Computed values

- ordered Al2Zr0.5Ti0.5O5 (space group Amm2): LDA me* 3.64 m0
- Ge13Si (space group R3m), substitutional Ga on the Ge site (site 12 of 13), 7.69% Ga doping: r²SCAN+D3(BJ) theoretical ε(lowest unoccupied) − ε(highest occupied) 0.000 eV
- ordered InSe0.5S0.5 (space group R3m): HSE06@PBE theoretical VBM–CBM gap 1.04 eV
- orthorhombic germanium selenide: rev-vdW-DF2 theoretical VBM–CBM gap 0.63 eV [measured: band gap 1.1 eV (orthorhombic distorted rocksalt)]
- Ga2AlAsNP (space group C2221): PBE enthalpy of formation -0.43 eV/atom
- ordered In0.5Ga0.5As0.5Sb0.5 (space group Pmm2), neutral Sb on the In site, 32-atom supercell: LDA theoretical ε(lowest unoccupied) − ε(highest occupied) 0.000 eV
- VNiSi (space group F-43m), (110) surface, 3.8 Å film: PBE net magnetic moment μ 0.33 μB/atom
- ordered Zr0.5Ti0.5AlSb (space group F222), substitutional As on the Sb site, 25% As doping: rev-vdW-DF2 average DOS within approximately ±0.4 eV of the Fermi level 0.471 states/eV per atom
- InGaS2 (space group R3m), sheet, 4 layers: HSE06@PBE (remark: doubtful) valence band maximum below the vacuum level 5.66 eV
- Mg2SO (space group I-42d): MACE-MPA-0 (machine-learned potential) mean atomic volume 17.5 Å3/atom
- ZnSnO3 (space group C2/m), (100) surface, 19.0 Å film: PBE+D3 surface formation energy 0.98 J/m^2
- ordered Ge1.5Si1.5N4 (space group C2): r²SCAN+D3(BJ) theoretical maximum bandgap in the neighbourhood of the Fermi energy 3.226 eV, theoretical ε(lowest unoccupied) − ε(highest occupied) 3.226 eV